DFT results

An O atom (bonded to 3 In and 1 Zn; 3.23 Å from the defect) at an O vacancy holding one H (charge -1; as H on metal; the missing O was bonded to 4 Zn; nearest metals Zn at 1.8 Å, Zn at 1.9 Å, Zn at 2.1 Å, Zn at 2.1 Å and Ga at 3.5 Å) in amorphous In-Ga-Zn oxide (In:Ga:Zn = 5:1:6) was studied in r²SCAN (remark: not checked against measurements; a learned potential made the glass; it may ionize in a larger cell; metals trap two of the electrons, and in HSE06 such forms are almost never as stable as charge +1; without the cell's charged background, about 0.2 eV higher per unit of positive charge; with the core hole its sign may differ), where its O 1s BE shift (initial state only) vs. mean O BE of the defect-free film equals -0.10 eV and its change in the atom's initial-state O 1s binding energy on introducing the defect equals -0.25 eV.

Within r²SCAN, an O atom (bonded to 2 In and 1 Ga; 3.16 Å from the defect) at an O vacancy (charge 0; the missing O was bonded to 1 In and 2 Ga; nearest metals Ga at 1.7 Å, Ga at 2.0 Å, In at 2.4 Å, In at 2.9 Å and Ga at 3.7 Å) in amorphous ternary oxide containing indium and gallium in a mole ratio of 2 to 1 (remark: not checked against measurements; a learned potential made the glass; it may ionize in a larger cell; with the core hole its sign may differ) is found to have an O 1s BE shift (initial state only) vs. mean O BE of the defect-free film of -0.03 eV and a change in the atom's initial-state O 1s binding energy on introducing the defect of -0.04 eV.

Within r²SCAN, an O atom (bonded to 2 In and 2 Zn; to 1 In and 2 Zn without the defect; 3.33 Å from the defect) at interstitial H (charge +1; as a hydroxyl; nearest metals Zn at 2.3 Å, Zn at 2.5 Å, In at 2.6 Å, In at 2.9 Å and Zn at 2.9 Å) in amorphous ternary oxide containing indium and zinc in a mole ratio of 1 to 3 (remark: not checked against measurements; a learned potential made the glass; includes a lasting rearrangement of the glass; without the cell's charged background, about 0.2 eV higher per unit of positive charge; with the core hole its sign may differ) is found to have an O 1s BE shift (initial state only) vs. mean O BE of the defect-free film of 0.35 eV and a change in the atom's initial-state O 1s binding energy on introducing the defect of 0.50 eV.

An O atom (bonded to 1 In and 2 Ga; to 2 In and 1 Ga without the defect; 1.79 Å from the defect) at an O vacancy (charge +2; the missing O was bonded to 1 In and 2 Ga; nearest metals Ga at 2.1 Å, In at 2.3 Å, Ga at 2.4 Å, Ga at 3.0 Å and In at 3.5 Å) in amorphous ternary oxide containing indium and gallium in a mole ratio of 1 to 1 was studied in r²SCAN (remark: not checked against measurements; a learned potential made the glass; without the cell's charged background, about 0.2 eV higher per unit of positive charge; with the core hole its sign may differ), where its O 1s BE shift (initial state only) vs. mean O BE of the defect-free film equals 0.41 eV and its change in the atom's initial-state O 1s binding energy on introducing the defect equals 0.91 eV.

Within r²SCAN, an O atom (bonded to 2 In and 2 Ga; 3.28 Å from the defect) at an O vacancy with one H 2.6 Å away (charge -1; as H on metal; the missing O was bonded to 2 In and 1 Zn; the metals nearest to the vacant site are In at 1.5 Å, In at 1.9 Å, Zn at 3.3 Å, Zn at 3.4 Å and Zn at 3.5 Å) in low-density a-InGaZnO$_4$ (ρ = 5.53 g/cm³) (remark: not checked against measurements; a learned potential made the glass; the structure isn't a minimum in HSE06; metals trap two of the electrons, and in HSE06 such forms are almost never as stable as charge +1; without the cell's charged background, about 0.2 eV higher per unit of positive charge; with the core hole its sign may differ) is found to have an O 1s BE shift (initial state only) vs. mean O BE of the defect-free film of 0.29 eV and a change in the atom's initial-state O 1s binding energy on introducing the defect of 0.32 eV.

Within r²SCAN, an O atom (bonded to 2 Ga and 1 Zn; 3.83 Å from the defect) at interstitial H (charge -1; as a hydroxyl; nearest metals Zn at 2.3 Å, In at 2.6 Å, In at 2.6 Å, Zn at 2.9 Å and In at 3.0 Å) in non-crystalline In–Ga–Zn oxide with [In]:[Ga]:[Zn] = 4:1:1 (remark: not checked against measurements; a learned potential made the glass; it may ionize in a larger cell; metals trap two of the electrons, and in HSE06 such forms are almost never as stable as charge +1; without the cell's charged background, about 0.2 eV higher per unit of positive charge; with the core hole its sign may differ) is found to have an O 1s BE shift (initial state only) vs. mean O BE of the defect-free film of 0.23 eV and a change in the atom's initial-state O 1s binding energy on introducing the defect of 0.17 eV.

Within r²SCAN, an O atom (bonded to 3 Ga; 2.49 Å from the defect) at interstitial H (charge -1; as a hydroxyl; nearest metals Ga at 2.3 Å, Ga at 2.6 Å, In at 2.7 Å, Ga at 2.8 Å and Ga at 3.1 Å) in amorphous ternary oxide containing indium and gallium in a mole ratio of 1 to 5 (remark: not checked against measurements; a learned potential made the glass; metals trap two of the electrons, and in HSE06 such forms are almost never as stable as charge +1; without the cell's charged background, about 0.2 eV higher per unit of positive charge; with the core hole its sign may differ) is found to have an O 1s BE shift (initial state only) vs. mean O BE of the defect-free film of -0.31 eV and a change in the atom's initial-state O 1s binding energy on introducing the defect of 0.01 eV.

An O atom (bonded to 3 In and 1 Ga; 3.41 Å from the defect) at interstitial H (charge -1; as H on metal; nearest metals In at 1.8 Å, In at 1.9 Å, Zn at 2.7 Å, Zn at 3.0 Å and In at 3.2 Å) in non-crystalline In–Ga–Zn oxide with [In]:[Ga]:[Zn] = 2:1:1 was studied in r²SCAN (remark: not checked against measurements; a learned potential made the glass; usually not the lowest form at this charge; without the cell's charged background, about 0.2 eV higher per unit of positive charge; with the core hole its sign may differ), where its O 1s BE shift (initial state only) vs. mean O BE of the defect-free film equals 0.36 eV and its change in the atom's initial-state O 1s binding energy on introducing the defect equals 0.16 eV.

Within r²SCAN, an O atom (bonded to 1 Ga and 3 Zn; 2.83 Å from the defect) at an O vacancy holding one H (charge -1; as H on metal; the missing O was bonded to 1 In, 1 Ga and 2 Zn; nearest metals Zn at 1.6 Å, Zn at 1.8 Å, Ga at 2.2 Å, In at 2.3 Å and Zn at 2.6 Å) in amorphous In-Ga-Zn oxide (In:Ga:Zn = 1:3:6) (remark: not checked against measurements; a learned potential made the glass; it may ionize in a larger cell; metals trap two of the electrons, and in HSE06 such forms are almost never as stable as charge +1; without the cell's charged background, about 0.2 eV higher per unit of positive charge; with the core hole its sign may differ) is found to have an O 1s BE shift (initial state only) vs. mean O BE of the defect-free film of -0.19 eV and a change in the atom's initial-state O 1s binding energy on introducing the defect of 0.03 eV.

Within r²SCAN, an O atom (bonded to 2 In and 2 Zn; 3.60 Å from the defect) at an O vacancy (charge +2; the missing O was bonded to 3 In and 1 Zn; nearest metals Zn at 2.1 Å, In at 2.2 Å, In at 2.4 Å, In at 2.6 Å and In at 3.5 Å) in amorphous In-Ga-Zn oxide (In:Ga:Zn = 2:1:3) (remark: not checked against measurements; a learned potential made the glass; includes a lasting rearrangement of the glass; without the cell's charged background, about 0.2 eV higher per unit of positive charge; with the core hole its sign may differ) is found to have an O 1s BE shift (initial state only) vs. mean O BE of the defect-free film of -0.02 eV and a change in the atom's initial-state O 1s binding energy on introducing the defect of -0.24 eV.

An O atom (neighbours Ga at 1.79 Å (which has 4 O), Zn at 1.94 Å (5 O), Ga at 1.97 Å (6 O)) in amorphous ternary oxide containing gallium and zinc in a mole ratio of 5 to 1 (non-defective cell, melt-quench realization 3) was studied in r²SCAN (remark: not checked against measurements; a learned potential made the glass), where its O 1s BE shift (initial state only) vs. mean O BE of the defect-free film equals -0.32 eV.

An O atom (bonded to 2 In and 2 Zn; 2.54 Å from the defect) at an O vacancy (charge +2; the missing O was bonded to 2 In and 2 Zn; nearest metals Zn at 2.2 Å, Zn at 2.2 Å, Ga at 2.7 Å, In at 2.8 Å and In at 2.9 Å) in non-crystalline In–Ga–Zn oxide with [In]:[Ga]:[Zn] = 1:1:4 was studied in r²SCAN (remark: not checked against measurements; a learned potential made the glass; without the cell's charged background, about 0.2 eV higher per unit of positive charge; with the core hole its sign may differ), where its O 1s BE shift (initial state only) vs. mean O BE of the defect-free film equals -0.35 eV and its change in the atom's initial-state O 1s binding energy on introducing the defect equals 0.30 eV.

An O atom (bonded to 1 In and 3 Zn; to 1 In and 4 Zn without the defect; 2.74 Å from the defect) at an O vacancy with one H 2.8 Å away (charge -1; as H on metal; the missing O was bonded to 2 In, 1 Ga and 1 Zn; the metals nearest to the vacant site are In at 1.5 Å, In at 2.1 Å, Zn at 2.2 Å, Ga at 2.2 Å and Ga at 3.4 Å) in non-crystalline In–Ga–Zn oxide with [In]:[Ga]:[Zn] = 3:1:2 was studied in r²SCAN (remark: not checked against measurements; a learned potential made the glass; metals trap two of the electrons, and in HSE06 such forms are almost never as stable as charge +1; without the cell's charged background, about 0.2 eV higher per unit of positive charge; with the core hole its sign may differ), where its O 1s BE shift (initial state only) vs. mean O BE of the defect-free film equals -0.30 eV and its change in the atom's initial-state O 1s binding energy on introducing the defect equals -0.16 eV.

Within r²SCAN, an O atom (bonded to 4 In; 2.86 Å from the defect) at an O vacancy holding two H (charge +2; as one H on metal and a hydroxyl; the missing O was bonded to 2 In and 1 Zn; nearest metals Zn at 1.9 Å, In at 2.3 Å, In at 2.5 Å, Zn at 2.7 Å and In at 3.4 Å) in amorphous In-Zn oxide (In:Zn = 5:1) (remark: not checked against measurements; a learned potential made the glass; without the cell's charged background, about 0.2 eV higher per unit of positive charge; with the core hole its sign may differ) is found to have an O 1s BE shift (initial state only) vs. mean O BE of the defect-free film of 0.03 eV and a change in the atom's initial-state O 1s binding energy on introducing the defect of 0.00 eV.

An O atom (bonded to 3 Ga; 2.84 Å from the defect) at an O vacancy (charge +2; the missing O was bonded to 3 Ga; nearest metals Ga at 1.9 Å, Ga at 2.1 Å, Ga at 2.4 Å, Ga at 3.1 Å and In at 3.3 Å) in amorphous ternary oxide containing indium and gallium in a mole ratio of 1 to 2 was studied in r²SCAN (remark: not checked against measurements; a learned potential made the glass; without the cell's charged background, about 0.2 eV higher per unit of positive charge; with the core hole its sign may differ), where its O 1s BE shift (initial state only) vs. mean O BE of the defect-free film equals 0.53 eV and its change in the atom's initial-state O 1s binding energy on introducing the defect equals 0.30 eV.

Within r²SCAN, an O atom (bonded to 4 In; 2.90 Å from the defect) at an O vacancy (charge +2; the missing O was bonded to 4 In; nearest metals In at 2.3 Å, In at 2.5 Å, In at 2.5 Å, In at 3.1 Å and In at 3.6 Å) in non-crystalline In–Ga–Zn oxide with [In]:[Ga]:[Zn] = 10:1:1 (remark: not checked against measurements; a learned potential made the glass; without the cell's charged background, about 0.2 eV higher per unit of positive charge; with the core hole its sign may differ) is found to have an O 1s BE shift (initial state only) vs. mean O BE of the defect-free film of 0.40 eV and a change in the atom's initial-state O 1s binding energy on introducing the defect of 0.35 eV.